Calculated properties

Formula	Symmetry	System	Functional	Remark	Top optical phonon [cm⁻¹]
PtTe5	P2/m	sheared by +3.38% between the [010] and [100] axes	r2SCAN	without LO-TO splitting	161
BeZn3Hg2S5Se	Cm	-	HSE06	without LO-TO splitting	504